First-principles data

Within ωB97X-D3(BJ), the transition state of the gas-phase oxygen transfer Rh(acac)(CO) + N2O → RhO(acac)(CO) + N2 (triplet path; acac: acetylacetonate) is found to have a N···O separation in the bond undergoing cleavage of 1.32 Å, a Mayer bond order of the scissile nitrogen–oxygen bond of 1.11, a Rh-O distance (forming bond) of 2.15 Å and a Mayer bond order of the developing rhodium–oxygen bond of 0.54.